{"compound": "barium hexafluorotitanate (BaTiF6)", "space_group": "P2/m", "method": "DFT-r2SCAN", "volume [Å³ per atom]": 15}
{"compound": "InGa2As3", "space_group": "P63mc", "method": "DFT-r2SCAN", "volume [Å³ per atom]": 25}